First-principles data

Formula & Symmetry & Theory & E$_{form}$ [eV atom⁻¹] \\
\hline
FeGaMn & P4/mmm & r2SCAN meta-GGA & -0.14 \\